DFT results

Pd on S's site in free-standing monolayer 2H-MoS2 was studied in r²SCAN+rVV10, where its most stable charge with Fermi level in mid gap equals 0.00 e.

Mg on Mo's site in free-standing monolayer 2H-MoTe2 was studied in HSE06 (remark: a charge is only barely stable), where its most stable charge with Fermi level in mid gap equals -1 e, its highest stable charge equals 0.00 e and its lowest stable charge equals -2 e.

Al adatom on freestanding monolayer 1T-HfS2 was studied in rev-vdW-DF2 (remark: a further charge may be stable), where its most stable charge with Fermi level in mid gap equals 1 e.

single Pt vacancy in a freestanding 1T-PtS2 monolayer was studied in rev-vdW-DF2, where its most stable charge with Fermi level in mid gap equals 0.00 e.

an adatom of S on free-standing monolayer 1T-SnS2 was studied in r²SCAN+rVV10, where its most stable charge with Fermi level in mid gap equals 0.00 e.

Within dielectric-dependent range-separated hybrid r²SCAN, In substituting for W in free-standing monolayer 2H-WSe2 is found to have a most stable charge with Fermi level in mid gap of 0.00 e, a highest stable charge of 1 e and a lowest stable charge of -2 e.

Within rev-vdW-DF2, Sn on S's site in free-standing monolayer 2H-WS2 is found to have a most stable charge with Fermi level in mid gap of 0.00 e.

isolated oxygen adatom on an unsupported 2H-WTe2 monolayer was studied in rev-vdW-DF2, where its most stable charge with Fermi level in mid gap equals 0.00 e.

Within r²SCAN+rVV10, C replacing one S atom in an isolated Janus MoSSe monolayer of 2H type is found to have a most stable charge with Fermi level in mid gap of 0.00 e.

a single C atom adsorbed on a suspended h-BN monolayer was studied in r²SCAN+rVV10, where its most stable charge with Fermi level in mid gap equals 0.00 e.

Si on an inner site of N in free-standing monolayer WSi2N4 was studied in r²SCAN+rVV10, where its most stable charge with Fermi level in mid gap equals -1 e.

Within r²SCAN+rVV10, oxygen substituting for selenium in a free-standing black-phosphorus-like puckered GeSe monolayer is found to have a most stable charge with Fermi level in mid gap of 0.00 e.